1. HfMnAs$_{2}$ in P-3m1, No. 164: DFT (r2SCAN) avg. Bader vol. (Hf) 14.0 Å^3, avg. Bader vol. (Mn) 12.1 Å^3, avg. Bader vol. (As) 24.9 Å^3
2. Y$_{3}$Sn$_{4}$ in Cmcm, No. 63: DFT (r2SCAN) avg. Bader vol. (Y) 18.1 Å^3, avg. Bader vol. (Sn) 34.5 Å^3
3. ScGa$_{5}$ in Cmmm, No. 65: DFT (r2SCAN) avg. Bader vol. (Sc) 11.5 Å^3, avg. Bader vol. (Ga) 18.5 Å^3
4. Ba$_{2}$AgInTe$_{5}$ in Cmc2$_{1}$, No. 36: r2SCAN+rVV10 avg. Bader vol. (Ag) 27.4 Å^3, avg. Bader vol. (Ba) 29.7 Å^3, avg. Bader vol. (In) 23.8 Å^3, avg. Bader vol. (Te) 44.5 Å^3
5. Nb4Co5Sb5 in I-4: DFT (r2SCAN) avg. Bader vol. (Nb) 14.8 Å^3, avg. Bader vol. (Co) 14.7 Å^3, avg. Bader vol. (Sb) 24.3 Å^3
6. Ti$_{3}$Cu$_{2}$Zn$_{3}$ in Immm, No. 71: DFT (r2SCAN) avg. Bader vol. (Ti) 11.7 Å^3, avg. Bader vol. (Cu) 14.5 Å^3, avg. Bader vol. (Zn) 16.7 Å^3
7. YIr$_{3}$Si$_{7}$ in R-3c, No. 167: DFT (r2SCAN) avg. Bader vol. (Y) 13.5 Å^3, avg. Bader vol. (Ir) 22.0 Å^3, avg. Bader vol. (Si) 12.5 Å^3
8. C₁₂H₉AgN₄O₃ in P1̄: r2SCAN+rVV10 avg. Bader vol. (Ag) 20.5 Å^3, avg. Bader vol. (C) 9.8 Å^3, avg. Bader vol. (O) 15.3 Å^3, avg. Bader vol. (N) 11.4 Å^3, avg. Bader vol. (H) 5.7 Å^3
9. Nb$_{6}$Mo$_{5}$Zn in Immm, No. 71: DFT (r2SCAN) avg. Bader vol. (Nb) 15.3 Å^3, avg. Bader vol. (Mo) 18.5 Å^3, avg. Bader vol. (Zn) 15.2 Å^3
10. β-CaB$_{4}$O$_{7}$: DFT (r2SCAN) avg. Bader vol. (Ca) 12.1 Å^3, avg. Bader vol. (B) 1.1 Å^3, avg. Bader vol. (O) 11.5 Å^3
11. Mg3(BO3)F3 in P63/m: DFT (r2SCAN) avg. Bader vol. (Mg) 4.5 Å^3, avg. Bader vol. (B) 1.5 Å^3, avg. Bader vol. (O) 14.2 Å^3, avg. Bader vol. (F) 14.5 Å^3
12. Fr$_{2}$PaBr$_{6}$ in Fm-3m, No. 225: r2SCAN+rVV10 avg. Bader vol. (Fr) 43.2 Å^3, avg. Bader vol. (Pa) 20.3 Å^3, avg. Bader vol. (Br) 39.6 Å^3
13. ScHf in R-3m: DFT (r2SCAN) avg. Bader vol. (Sc) 18.1 Å^3, avg. Bader vol. (Hf) 27.3 Å^3
14. Y$_{5}$Pd$_{4}$Ag in P4/mmm, No. 123: DFT (r2SCAN) avg. Bader vol. (Y) 15.8 Å^3, avg. Bader vol. (Pd) 27.7 Å^3, avg. Bader vol. (Ag) 28.9 Å^3
15. C$_{8}$H$_{14}$O$_{10}$ in P2$_{1}$/c, No. 14: r2SCAN+rVV10 avg. Bader vol. (C) 6.1 Å^3, avg. Bader vol. (H) 3.5 Å^3, avg. Bader vol. (O) 16.8 Å^3
16. C4H7N3O6 in P21/c: r2SCAN+rVV10 avg. Bader vol. (C) 6.5 Å^3, avg. Bader vol. (H) 4.8 Å^3, avg. Bader vol. (O) 16.0 Å^3, avg. Bader vol. (N) 10.0 Å^3
17. NaSrNb$_{2}$O$_{6}$F in I-4m2, No. 119: DFT (r2SCAN) avg. Bader vol. (Na) 9.7 Å^3, avg. Bader vol. (Sr) 15.3 Å^3, avg. Bader vol. (Nb) 9.6 Å^3, avg. Bader vol. (O) 16.9 Å^3, avg. Bader vol. (F) 11.4 Å^3
18. Pd$_{12}$Ag$_{6}$Se in R-3, No. 148: DFT (r2SCAN) avg. Bader vol. (Pd) 15.8 Å^3, avg. Bader vol. (Ag) 15.3 Å^3, avg. Bader vol. (Se) 16.7 Å^3
19. Rb6AuH3Cl2 in C2/m: r2SCAN+rVV10 avg. Bader vol. (Rb) 30.6 Å^3, avg. Bader vol. (Au) 47.9 Å^3, avg. Bader vol. (H) 22.9 Å^3, avg. Bader vol. (Cl) 39.0 Å^3
20. TiVS$_{4}$ in C2/m, No. 12: r2SCAN+rVV10 avg. Bader vol. (Ti) 8.5 Å^3, avg. Bader vol. (V) 8.8 Å^3, avg. Bader vol. (S) 23.3 Å^3
21. Ba$_{2}$NiBr$_{6}$ in P2$_{1}$/c, No. 14: r2SCAN+U+rVV10 avg. Bader vol. (Ba) 26.8 Å^3, avg. Bader vol. (Ni) 11.3 Å^3, avg. Bader vol. (Br) 35.4 Å^3
22. MoRh6Pt in P4/mmm: DFT (r2SCAN) avg. Bader vol. (Mo) 12.2 Å^3, avg. Bader vol. (Rh) 14.1 Å^3, avg. Bader vol. (Pt) 16.2 Å^3
23. ordered Hf$_{0.25}$Zr$_{0.75}$Pd in Pm, No. 6: DFT (r2SCAN) avg. Bader vol. (Hf) 14.7 Å^3, avg. Bader vol. (Zr) 14.7 Å^3, avg. Bader vol. (Pd) 23.0 Å^3
24. YSc3Te2 in C2/m: r2SCAN+rVV10 avg. Bader vol. (Y) 17.6 Å^3, avg. Bader vol. (Sc) 19.2 Å^3, avg. Bader vol. (Te) 37.7 Å^3